{"compound": "the gas-phase dissociative ionization e⁻ + NbF4(NCO) → NbF4⁺ + NCO + 2 e⁻", "method": "ωB97M-V//ωB97X-D3(BJ)", "remark": "not checked against measurements", "thermochemical threshold energy at 0 K [eV]": 11.99}
{"compound": "the gas-phase dissociative ionization e⁻ + tBuBr → CH3CBr(CH2)CH3⁺ (rearranged) + H + 2 e⁻", "system": "parent molecule: tert-butyl bromide", "method": "r2SCAN-D4//ωB97X-D3(BJ)", "thermochemical threshold energy at 0 K [eV]": 10.93}